Computed values

We ran PBEsol+DMFT at 1200 K with a fixed double counting on CoRh2Zn (Fm-3m, No. 225) (double counting: fixed, kelvin: 1200) and found that its proportion of states on the magnetic ions at the poorer edge of the DMFT band gap, defined as 0 if the gap is absent or set by a broad band is 0.0 %.
We ran PBEsol+DMFT at 600 K with a fixed double counting on CoNiGe (P63/mmc, No. 194) (double counting: fixed, kelvin: 600) and found that its proportion of states on the magnetic ions at the poorer edge of the DMFT band gap, defined as 0 if the gap is absent or set by a broad band is 0.0 % and its average long-lived magnetic moment of the Co atoms from DMFT is 0.5 Bohr magnetons.
When NiNb4S8 (P63/mmc) is calculated with PBEsol+DMFT at 600 K with a fixed double counting, the proportion of states on the magnetic ions at the poorer edge of the DMFT band gap, defined as 0 if the gap is absent or set by a broad band is 0.0 %.
When ZrFe4P2 (P42/mnm, No. 136) (double counting: fixed, kelvin: 600) is calculated with PBEsol+DMFT at 600 K with a fixed double counting, the proportion of states on the magnetic ions at the poorer edge of the DMFT band gap, defined as 0 if the gap is absent or set by a broad band is 0.0 %.
We ran PBEsol+DMFT at 600 K on SrLaRuO4 (I4mm) (double counting: following, kelvin: 600) and found that its proportion of states on the magnetic ions at the poorer edge of the DMFT band gap, defined as 0 if the gap is absent or set by a broad band is 0.0 %.
We ran PBEsol+DMFT at 600 K on CaCr2O4 (P21/m, No. 11) (double counting: following, kelvin: 600) and found that its proportion of states on the magnetic ions at the poorer edge of the DMFT band gap, defined as 0 if the gap is absent or set by a broad band is 79 % and its average long-lived magnetic moment of the Cr atoms from DMFT is 2.9 Bohr magnetons.
We ran PBEsol+DMFT at 600 K on CrB2O4 (I-4, No. 82) (double counting: following, kelvin: 600) and found that its proportion of states on the magnetic ions at the poorer edge of the DMFT band gap, defined as 0 if the gap is absent or set by a broad band is 87 % and its average long-lived magnetic moment of the Cr atoms from DMFT is 3.9 Bohr magnetons.
When eskolaite (Cr2O3) (double counting: following, kelvin: 600) is calculated with PBEsol+DMFT at 600 K, the proportion of states on the magnetic ions at the poorer edge of the DMFT band gap, defined as 0 if the gap is absent or set by a broad band is 82 % and the average long-lived magnetic moment of the Cr atoms from DMFT is 2.9 Bohr magnetons.
We ran PBEsol+DMFT at 600 K on Cs2Co2Se2Cl (I4/mmm, No. 139) (double counting: following, kelvin: 600) and found that its proportion of states on the magnetic ions at the poorer edge of the DMFT band gap, defined as 0 if the gap is absent or set by a broad band is 0.0 %.
When Cr2RhIr (P63/mmc, No. 194) (kelvin: 600) is calculated with PBEsol+DMFT at 600 K, the proportion of states on the magnetic ions at the poorer edge of the DMFT band gap, defined as 0 if the gap is absent or set by a broad band is 0.0 %.
When Sr4MnO5 (Pmmm, No. 47) (double counting: following, kelvin: 600) is calculated with PBEsol+DMFT at 600 K, the proportion of states on the magnetic ions at the poorer edge of the DMFT band gap, defined as 0 if the gap is absent or set by a broad band is 0.0 %.
We ran PBEsol+DMFT at 600 K with a fixed double counting on LuV2Ga4 (I4/mmm, No. 139) (double counting: fixed, kelvin: 600) and found that its proportion of states on the magnetic ions at the poorer edge of the DMFT band gap, defined as 0 if the gap is absent or set by a broad band is 0.0 %.
We ran PBEsol+DMFT at 600 K with J = 0.5 eV on T′-type La3Ni2O6 (j: 0.5, double counting: following, kelvin: 600) and found that its proportion of states on the magnetic ions at the poorer edge of the DMFT band gap, defined as 0 if the gap is absent or set by a broad band is 0.0 %.
We ran PBEsol+DMFT at 600 K on LiCuFe4O8 (R3m, No. 160) (double counting: following, kelvin: 600) and found that its proportion of states on the magnetic ions at the poorer edge of the DMFT band gap, defined as 0 if the gap is absent or set by a broad band is 0.0 %.
When YNi4Sn (F-43m, No. 216) (double counting: fixed, kelvin: 600) is calculated with PBEsol+DMFT at 600 K with a fixed double counting, the proportion of states on the magnetic ions at the poorer edge of the DMFT band gap, defined as 0 if the gap is absent or set by a broad band is 0.0 %.
When SrCo2AsN (Cmcm, No. 63) (double counting: fixed, kelvin: 600) is calculated with PBEsol+DMFT at 600 K with a fixed double counting, the proportion of states on the magnetic ions at the poorer edge of the DMFT band gap, defined as 0 if the gap is absent or set by a broad band is 0.0 %.
We ran PBEsol+DMFT at 600 K with a fixed double counting on C15 ScCo2 (double counting: fixed, kelvin: 600) and found that its proportion of states on the magnetic ions at the poorer edge of the DMFT band gap, defined as 0 if the gap is absent or set by a broad band is 0.0 %.
We ran PBEsol+DMFT at 600 K on MnCr2O8 (P-3, No. 147) and found that its proportion of states on the magnetic ions at the poorer edge of the DMFT band gap, defined as 0 if the gap is absent or set by a broad band is 38 % and its average long-lived magnetic moment of the Mn atoms from DMFT is 2.8 Bohr magnetons.
When VNiP (Pnma, No. 62) (double counting: fixed, kelvin: 600) is calculated with PBEsol+DMFT at 600 K with a fixed double counting, the proportion of states on the magnetic ions at the poorer edge of the DMFT band gap, defined as 0 if the gap is absent or set by a broad band is 0.0 %.
We ran PBEsol+DMFT at 600 K with U = 6 eV on Li4CoTiO6 (P2/m, No. 10) (u: 6.0, double counting: following, kelvin: 600) and found that its proportion of states on the magnetic ions at the poorer edge of the DMFT band gap, defined as 0 if the gap is absent or set by a broad band is 75 %.
When Ni2Pd4CuZn (P4/mmm, No. 123) (double counting: fixed, kelvin: 600) is calculated with PBEsol+DMFT at 600 K with a fixed double counting, the proportion of states on the magnetic ions at the poorer edge of the DMFT band gap, defined as 0 if the gap is absent or set by a broad band is 0.0 %.
When CdCl2-type MnCl2 (double counting: following, kelvin: 600) is calculated with PBEsol+DMFT at 600 K, the proportion of states on the magnetic ions at the poorer edge of the DMFT band gap, defined as 0 if the gap is absent or set by a broad band is 47 % and the average long-lived magnetic moment of the Mn atoms from DMFT is 4.9 Bohr magnetons.
When Ba2FeO4 (Cmce, No. 64) (double counting: fixed, kelvin: 600) is calculated with PBEsol+DMFT at 600 K with a fixed double counting, the proportion of states on the magnetic ions at the poorer edge of the DMFT band gap, defined as 0 if the gap is absent or set by a broad band is 0.0 %.
When PbMnO(BO3) (Pnma, No. 62) is calculated with PBEsol+DMFT at 600 K, the proportion of states on the magnetic ions at the poorer edge of the DMFT band gap, defined as 0 if the gap is absent or set by a broad band is 64 % and the average long-lived magnetic moment of the Mn atoms from DMFT is 3.9 Bohr magnetons.